First-principles data

When GaY3N4 (No. 215) is calculated with DFT (PBE) (remark: without LO-TO splitting), the highest optical phonon frequency at Γ is 563 cm⁻¹. We ran rigid-ion Morse (force field) on SnSiO4 (No. 187) (remark: without LO-TO splitting) and found that its highest optical phonon frequency at Γ is 1046 cm⁻¹.